With r2SCAN with spin–orbit coupling, we obtain for monoclinic Cs₂GeSe₄ in C2/m a Seebeck coefficient at zero doping and 900 K with 1/τ(E) ∝ DOS(E) of 513 uV/K.
Calculations on Pb2Te3 in C2/c with r2SCAN with spin–orbit coupling (remark: The undoped crystal's own electrons and holes change the coefficient by 10 μV/K or more up to 10¹⁸ per cm³ at 300 K, up to 10¹⁹ at 600 K and up to 10²⁰ at 900 K, and the second set's often at heavier doping and lower temperature too. Those values hang on the gap, and on giving electrons and holes the same relaxation time. r2SCAN usually makes a gap too narrow. HSE06 gives these bands a gap of 0.42 eV) yield an intrinsic Seebeck coefficient at 900 K of 8 uV/K.
With r2SCAN with spin–orbit coupling, we obtain for triclinic BaSbSe₂F in P1̄ (remark: The undoped crystal's own electrons and holes change the coefficient by 10 μV/K or more up to 10¹⁸ per cm³ at 900 K, and the second set's often at heavier doping and lower temperature too. Those values hang on the gap, and on giving electrons and holes the same relaxation time. r2SCAN usually makes a gap too narrow. HSE06 gives these bands a gap of 1.77 eV) an intrinsic S at T = 900 K along the principal axis with the smallest σ of -223 uV/K.
With DFT-r2SCAN, we obtain for the 197Au Mössbauer spectrum of AuTaS3 in Pnma a nuclear quadrupole splitting of Au of -1.70 mm/s, a main component Vzz of the EFG tensor at Au of -15.7 ×10²¹ V/m² and a η of the EFG at Au of 0.37.
With r2SCAN with spin–orbit coupling, we obtain for orthorhombic Fe₄Pd₃Pt in Pmma a MAE/V of 0.11 MJ/m³, an E_MCA of 0.018 meV per magnetic atom, an anisotropy field of 0.18 T, a κ (magnetic hardness) of 0.25 and a theoretical maximum energy product of 186 kJ/m³.
With DD-RSH-CAM, we obtain for a vacant Se site in rhombohedral TlDySe₂ in R3̄m (remark: further charges may be stable; 4f levels left out) a (+2/+1) level relative to the valence band maximum of 0.75 eV, a (+2/+1) level's depth below the conduction band minimum of 1.08 eV, a (+1/0) level relative to the valence band maximum of 0.97 eV and a (+1/0) level's depth below the conduction band minimum of 0.87 eV.
Calculations on 57R-SiC in R3m with DFT-r2SCAN (remark: signs depend on the cell's orientation) yield a linear electrooptic coefficient r13 (electronic only) of 0.55 pm/V and a linear electrooptic coefficient r51 (electronic only) of 0.53 pm/V.
With r2SCAN with spin–orbit coupling, we obtain for TaMnP in Pnma a MAE/V of 0.38 MJ/m³ and an E_MCA of 0.095 meV per magnetic atom.
With r2SCAN with HSE06 band edges, we obtain for W on Zr's site in ZrW2O8 in P213 (in the growth that favours it most) (remark: further charges may be stable) a formation energy at the VBM for charge state +2 of -5.14 eV, a formation energy at the VBM for charge state +1 of -2.06 eV, a formation energy at the VBM for charge state 0 of 1.64 eV, a formation energy at the VBM for charge state -1 of 5.91 eV and a formation energy at the VBM for charge state -2 of 11.74 eV.
With DFT-r2SCAN, we obtain for rhombohedral Li₃VO₄·6H₂O in R3 a Li RMS displacement per axis at 298 K of 0.142 angstrom, a V RMS displacement per axis at 298 K of 0.106 angstrom, an O RMS displacement per axis at 298 K of 0.136 angstrom and a H RMS displacement per axis at 298 K of 0.170 angstrom.
Calculations on tetragonal MgAl₂SiN₄ in I4̄2m with DFT-r2SCAN (remark: signs depend on the cell's orientation) yield an ionic Pockels tensor component r63^ion of -0.87 pm/V and an ionic Pockels tensor component r41^ion of -0.65 pm/V.
With DFT-r2SCAN, we obtain for the Mössbauer signal from 193Ir nuclei in tetragonal W₃MnIr₄ in I4/mmm a nuclear quadrupole splitting of Ir of 0.25 mm/s, a main component Vzz of the EFG tensor at Ir of 1.43 ×10²¹ V/m² and a η of the EFG at Ir of 0.85.
With DFT-r2SCAN, we obtain for rhombohedral Ce₂H₄Se in R3̄m an elastic stiffness C11 of 157 GPa, an elastic stiffness C12 of 40.2 GPa, an elastic stiffness C13 of 28.3 GPa, an elastic stiffness C33 of 142 GPa, an elastic stiffness C44 of 35.1 GPa and an elastic stiffness C14 of 2.9 GPa.
With DFT-r2SCAN, we obtain for glassy B₁₃Co₂₇Fe₆₀ (remark: a learned potential made the glass) an E-modulus of 156.108 GPa.
With r2SCAN+U, we obtain for orthorhombic Mn₂IrO₆ in Pnnm a η of the EFG at Mn of 0.12, a main component Vzz of the EFG tensor at Ir of -21.4 ×10²¹ V/m² and a η of the EFG at Ir of 0.39.
Calculations on SrIr4In6 in I-42m with DFT-r2SCAN yield a main component Vzz of the EFG tensor at Ir of 19.7 ×10²¹ V/m² and a η of the EFG at Ir of 0.14.